DFT results

ZnIr2Sc3 (#123)
functional: LDA
remark: doubtful
density of states within about 0.2 eV of the Fermi level: 0.371 states/eV per atom

(1 0 0)-oriented Al5Cu3Co surface (#119), 6.0 Å thick film
functional: r²SCAN
density of states within about 0.2 eV of the Fermi level: 0.311 states/eV per atom
spin polarisation near the Fermi level: 0.48 %
largest spin moment on one atom: 1.073 μB

CrB2 (R-3m), (11-20) surface, 4.3 Å film
functional: r²SCAN
density of states within about 0.2 eV of the Fermi level: 0.506 states/eV per atom

(0 1 0)-oriented Al3Ga3Zn2 surface (#71), 9.9 Å thick film
functional: HSE06
remark: doubtful
density of states within about 0.2 eV of the Fermi level: 0.328 states/eV per atom